Q: What does HSE06@PBE give for a sheet of WMoO6 in Pm (2 layers) (remark: doubtful)?
A: The electron affinity is 6.54 eV.